Calculated properties

Compound; Space group; System; Theory; Result
FeRh4Ge2; R-3m; (10-11) surface, ending in Rh over Ge, Rh and Fe; r2SCAN; shift of the outer Rh atoms toward the vacuum, relative to the slab midplane -0.11 angstrom
Ti2Se(0 1 0) surface; Pnnm; Ti-terminated, with TiSe beneath; r2SCAN; shift of the outer Ti atoms toward the vacuum, relative to the slab midplane -0.22 angstrom
Ti4TaC4(1 0 1) surface; I4/m; Ti-terminated, with C and Ti beneath; r2SCAN; shift of the outer Ti atoms toward the vacuum, relative to the slab midplane -0.14 angstrom
KPO2NH(10-11) surface; R-3; O-terminated, with KO beneath; r2SCAN; shift of the outer O atoms toward the vacuum, relative to the slab midplane -0.09 angstrom
CaO2(1 1 0) surface; Pna21; O-terminated, with O and CaO beneath; r2SCAN; shift of the outer O atoms toward the vacuum, relative to the slab midplane -0.25 angstrom
BaNd2NiO5(0 1 0) surface; Immm; terminated by 2 O, with BaNd2NiO beneath; r2SCAN+U; shift of the outer O atoms toward the vacuum, relative to the slab midplane -0.57 angstrom
W4O10(PO4); P212121; (001) surface, ending in O over WO, O, O and W; r2SCAN; shift of the outer O atoms toward the vacuum, relative to the slab midplane 0.51 angstrom
corundum-type Mg4Ta2O9(10-10) surface; -; Mg2O2-terminated, with O beneath; r2SCAN; "shift of the outer O atoms toward the vacuum, relative to the slab midplane 0.00 angstrom; shift of the outer Mg atoms toward the vacuum, relative to the slab midplane -0.26 angstrom"
Sb3AsSe6(1 0 -2) surface; P21/m; Se-terminated, with Se and SbAsSe3 beneath; r2SCAN+rVV10; shift of the outer Se atoms toward the vacuum, relative to the slab midplane 0.18 angstrom
TlF3(1 0 0) surface; Pnma; F-terminated, with 2 F, Tl and F beneath; r2SCAN; shift of the outer F atoms toward the vacuum, relative to the slab midplane -0.56 angstrom
BiCoO(AsO4); P-1; (0 1 0) face, terminated by half a layer of O, with Co beneath; r2SCAN+U; shift of the outer O atoms toward the vacuum, relative to the slab midplane 0.06 angstrom
chalcopyrite ZnGeAs2(1 1 0) surface; -; ZnGeAs2-terminated, with ZnGeAs2 beneath; r2SCAN; "shift of the outer Zn atoms toward the vacuum, relative to the slab midplane -0.44 angstrom; shift of the outer Ge atoms toward the vacuum, relative to the slab midplane -0.45 angstrom"